DFT results

[r²SCAN-D4//ωB97X-D3(BJ)] the gas-phase dissociative ionization e⁻ + SnF(NH2)3 → SnF(NH2)2 + NH2⁺ + 2 e⁻ (remark: not checked against measurements): thermochemical threshold energy at 0 K = 13.85 eV
[CCSD(T)//ωB97X-D3(BJ)] gas-phase DEA pathway from RhCl(NH2) to the fragment anion NH2⁻ and its neutral counterpart RhCl (remark: not checked against measurements; a ground state's spin is unsure): thermochemical threshold energy at 0 K = 1.84 eV
[CCSD(T)//ωB97X-D3(BJ)] the gas-phase ion-pair formation e⁻ + AlCl2(OMe) → AlCl(OMe)⁺ + Cl⁻ + e⁻ (remark: not checked against measurements): thermochemical threshold energy at 0 K = 8.82 eV
[B2GP-PLYP-D3(BJ)//ωB97X-D3(BJ)] gas-phase electron-impact dissociative ionization e + ReOF2 → ReOF⁺ + F + 2e (remark: not checked against measurements): thermochemical threshold energy at 0 K = 14.70 eV
[ωB97M-V//ωB97X-D3(BJ)] gas-phase ion-pair formation e⁻ + c-Si6H12 → H11Si6⁺ (SMILES [SiH]1[SiH2][SiH2][SiH2][SiH2][SiH2]1) + H⁻ + e⁻, parent molecule: cyclohexasilane (remark: not checked against measurements): thermochemical threshold energy at 0 K = 9.27 eV
[ωB97M-V//ωB97X-D3(BJ)] the gas-phase dissociative electron attachment e⁻ + VOBr3 → VBr3 + O⁻ (remark: not checked against measurements; unsure, as CCSD(T) disagrees; the double hybrid and the other functionals disagree): thermochemical threshold energy at 0 K = 3.62 eV
[r²SCAN-D4//ωB97X-D3(BJ)] the gas-phase dissociative ionization e⁻ + Sn(NEtMe)2 → Sn(NEtMe) + NEtMe⁺ (rearranged) + 2 e⁻ (remark: not checked against measurements): thermochemical threshold energy at 0 K = 7.72 eV
[ωB97M-V//ωB97X-D3(BJ)] gas-phase dissociative electron attachment e⁻ + ZnMe(SiMe3) → ZnMe + SiMe3⁻ (remark: not checked against measurements): thermochemical threshold energy at 0 K = 2.04 eV
[B2GP-PLYP-D3(BJ)//ωB97X-D3(BJ)] gas-phase dissociative electron attachment e⁻ + InMe3(PMe3) → InMe2(PMe3) + CH3⁻ (remark: not checked against measurements): thermochemical threshold energy at 0 K = 2.80 eV
[CCSD(T)//ωB97X-D3(BJ)] gas-phase negative ion formation via e⁻ + AlOI → AlI⁻ + O (remark: not checked against measurements): thermochemical threshold energy at 0 K = 3.97 eV
[PBE0-D3(BJ)//ωB97X-D3(BJ)] the gas-phase dissociative ionization e⁻ + InH3(NH3) → InH3⁺ (as loosely held pieces) + NH3 + 2 e⁻ (remark: not checked against measurements): thermochemical threshold energy at 0 K = 10.18 eV
[B2GP-PLYP-D3(BJ)//ωB97X-D3(BJ)] gas-phase ion-pair formation e⁻ + AlMeEt → AlEt⁺ + CH3⁻ + e⁻ (remark: not checked against measurements): thermochemical threshold energy at 0 K = 9.33 eV
[CCSD(T)//ωB97X-D3(BJ)] the gas-phase dissociative ionization e⁻ + InH3(OH2) → InH2(OH2)⁺ + H + 2 e⁻ (remark: not checked against measurements): thermochemical threshold energy at 0 K = 8.90 eV
[ωB97M-V//ωB97X-D3(BJ)] the gas-phase dissociative electron attachment e⁻ + ZrCpMe → ZrCp + CH3⁻ (remark: not checked against measurements; a ground state's spin is unsure): thermochemical threshold energy at 0 K = 3.05 eV
[r²SCAN-D4//ωB97X-D3(BJ)] the gas-phase ion-pair formation e⁻ + Ir(hfac)(CO) → Ir(CO)⁺ + hfac⁻ + e⁻, hfac: hexafluoroacetylacetonato (remark: not checked against measurements): thermochemical threshold energy at 0 K = 8.61 eV
[ωB97M-V//ωB97X-D3(BJ)] gas-phase dissociative electron attachment e⁻ + GeH3(OSiMe3) → GeH2(OSiMe3) + H⁻ (remark: not checked against measurements): thermochemical threshold energy at 0 K = 2.73 eV
[r²SCAN-D4//ωB97X-D3(BJ)] electron-induced dipolar dissociation of gaseous TaF2Cl2 into F⁻ and TaFCl2⁺ (remark: not checked against measurements): thermochemical threshold energy at 0 K = 10.34 eV
[B2GP-PLYP-D3(BJ)//ωB97X-D3(BJ)] electron-induced dipolar dissociation of gaseous PS2 into S⁻ and PS⁺ (remark: not checked against measurements): thermochemical threshold energy at 0 K = 9.04 eV
[PBE0-D3(BJ)//ωB97X-D3(BJ)] the gas-phase dissociative ionization e⁻ + W(CO)(NH3) → W(NH3) + CO⁺ + 2 e⁻ (remark: not checked against measurements): thermochemical threshold energy at 0 K = 15.78 eV
[CCSD(T)//ωB97X-D3(BJ)] electron-induced dipolar dissociation of gaseous MoF6 into F⁻ and MoF5⁺ (remark: not checked against measurements; some of this molecule's thresholds have a large triples correction): thermochemical threshold energy at 0 K = 10.46 eV
[ωB97M-V//ωB97X-D3(BJ)] gas-phase electron-impact dissociative ionization e + CrO2(NH2)2 → CrO(NH2)2⁺ + O + 2e (remark: not checked against measurements; unsure, as CCSD(T) disagrees; the double hybrid and the other functionals disagree; a structure keeps a stray imaginary mode): thermochemical threshold energy at 0 K = 12.46 eV
[ωB97M-V//ωB97X-D3(BJ)] gas-phase ion-pair formation e⁻ + TiCl(OEt) → Ti(OEt)⁺ + Cl⁻ + e⁻ (remark: not checked against measurements): thermochemical threshold energy at 0 K = 7.68 eV
[r²SCAN-D4//ωB97X-D3(BJ)] gas-phase ion-pair formation e⁻ + MgEt(NH2) → Mg(NH2)⁻ + C2H5⁺ + e⁻ (remark: not checked against measurements): thermochemical threshold energy at 0 K = 9.47 eV
[ωB97M-V//ωB97X-D3(BJ)] gas-phase dissociative ionization e⁻ + Mo(EtCp)(CO) → Mo(CO)⁺ + EtCp + 2 e⁻ (remark: not checked against measurements): thermochemical threshold energy at 0 K = 10.27 eV
[r²SCAN-D4//ωB97X-D3(BJ)] the gas-phase ion-pair formation e⁻ + BF3(OMe2) → BF2(OMe2)⁺ + F⁻ + e⁻ (remark: not checked against measurements): thermochemical threshold energy at 0 K = 9.07 eV
[B2GP-PLYP-D3(BJ)//ωB97X-D3(BJ)] the gas-phase dissociative electron attachment e⁻ + HfCpBr → HfBr⁻ + Cp (remark: not checked against measurements; a ground state's spin is unsure): thermochemical threshold energy at 0 K = 4.22 eV
[r²SCAN-D4//ωB97X-D3(BJ)] gas-phase dissociative electron attachment e⁻ + BMe2(SiCl3) → BMe(SiCl3) + CH3⁻ (remark: not checked against measurements): thermochemical threshold energy at 0 K = 4.16 eV
[r²SCAN-D4//ωB97X-D3(BJ)] gas-phase dissociative ionization e⁻ + MeNHNH2 → NH2NHCH2 + H⁺ + 2 e⁻, parent molecule: methylhydrazine: thermochemical threshold energy at 0 K = 17.31 eV
[ωB97M-V//ωB97X-D3(BJ)] gas-phase dissociative electron attachment e⁻ + Hf(NMe2)2(OH) → Hf(NMe2)(OH)⁻ + NMe2 (remark: not checked against measurements): thermochemical threshold energy at 0 K = 3.58 eV
[ωB97M-V//ωB97X-D3(BJ)] gas-phase ion-pair formation e⁻ + Bi(OMe)3 → Bi(OMe)2⁻ + OCH3⁺ (rearranged) + e⁻ (remark: not checked against measurements): thermochemical threshold energy at 0 K = 8.34 eV
[r²SCAN-D4//ωB97X-D3(BJ)] gas-phase dissociative ionization e⁻ + FeCpH → FeH + Cp⁺ + 2 e⁻ (remark: not checked against measurements): thermochemical threshold energy at 0 K = 11.88 eV
[r²SCAN-D4//ωB97X-D3(BJ)] reaction TaCl2(OH)(g) + e⁻ → TaCl2⁺(g) + OH(g) + 2e⁻ (remark: not checked against measurements; a ground state's spin is unsure): thermochemical threshold energy at 0 K = 13.08 eV